Compound  Symmetry  Functional  Result
ordered TiGe0.5Si1.5  C2221  r2SCAN  Ge-site Vzz -9.05 ×10²¹ V/m²; Ge quadrupolar asymmetry parameter ηQ 0.23; modulus of the germanium nuclear quadrupole coupling e²Qq/h 42.9 MHz; frequency of the uppermost Ge NQR line 7.11 MHz
SnPd3Ba  Imma  r2SCAN  Ba-site Vzz 3.38 ×10²¹ V/m²; Ba quadrupolar asymmetry parameter ηQ 0.10; modulus of the barium nuclear quadrupole coupling e²Qq/h 19.3 MHz; frequency of the uppermost Ba NQR line 9.66 MHz; Sn-site Vzz -18.3 ×10²¹ V/m²; Sn quadrupolar asymmetry parameter ηQ 0.20
IrNi9Fe2  P4/mmm  r2SCAN  Fe-site Vzz -0.93 ×10²¹ V/m²; Fe quadrupolar asymmetry parameter ηQ 0.00
ZrV2  P63/mmc  r2SCAN  Zr-site Vzz -2.20 ×10²¹ V/m²; Zr quadrupolar asymmetry parameter ηQ 0.00; modulus of the zirconium nuclear quadrupole coupling e²Qq/h 9.35 MHz; frequency of the uppermost Zr NQR line 2.80 MHz
AuPtRhHf  I-4m2  r2SCAN  Hf-site Vzz -9.18 ×10²¹ V/m²; Hf quadrupolar asymmetry parameter ηQ 0.00; modulus of the hafnium nuclear quadrupole coupling e²Qq/h 748 MHz; frequency of the uppermost Hf NQR line 160 MHz; Rh-site Vzz 5.88 ×10²¹ V/m²; Rh quadrupolar asymmetry parameter ηQ 0.00
C14H14O2S2  C2/c  r2SCAN+rVV10  O-site Vzz 14.0 ×10²¹ V/m²; O quadrupolar asymmetry parameter ηQ 0.34; modulus of the oxygen nuclear quadrupole coupling e²Qq/h 8.66 MHz; frequency of the uppermost O NQR line 2.54 MHz; S-site Vzz -27.7 ×10²¹ V/m²; S quadrupolar asymmetry parameter ηQ 0.61
Ba4PI3  Cmmm  r2SCAN+rVV10  P-site Vzz -0.68 ×10²¹ V/m²; P quadrupolar asymmetry parameter ηQ 0.37
Ni9Cu2Ga  P4/mmm  r2SCAN  Cu-site Vzz 0.02 ×10²¹ V/m²; Ga-site Vzz -0.48 ×10²¹ V/m²; Ga quadrupolar asymmetry parameter ηQ 0.00; modulus of the gallium nuclear quadrupole coupling e²Qq/h 1.97 MHz; frequency of the uppermost Ga NQR line 0.986 MHz
InAg2BS4  I-4  r2SCAN  In-site Vzz -2.10 ×10²¹ V/m²; In quadrupolar asymmetry parameter ηQ 0.00; modulus of the indium nuclear quadrupole coupling e²Qq/h 39.3 MHz; frequency of the uppermost In NQR line 6.54 MHz; B-site Vzz 0.016 ×10²¹ V/m²; B quadrupolar asymmetry parameter ηQ 0.00
NbHf4ScSi4  P4/m  r2SCAN  Si-site Vzz 1.90 ×10²¹ V/m²; Si quadrupolar asymmetry parameter ηQ 0.39
ordered Hf1.5Zr0.5Pd  P4mm  r2SCAN  Zr-site Vzz 2.35 ×10²¹ V/m²; Zr quadrupolar asymmetry parameter ηQ 0.00; modulus of the zirconium nuclear quadrupole coupling e²Qq/h 9.99 MHz; frequency of the uppermost Zr NQR line 3.00 MHz
VCoCsF6  P-1  r2SCAN+U  Cs-site Vzz -1.01 ×10²¹ V/m²; Cs quadrupolar asymmetry parameter ηQ 0.73; modulus of the cesium nuclear quadrupole coupling e²Qq/h 0.083 MHz; frequency of the uppermost Cs NQR line 0.017 MHz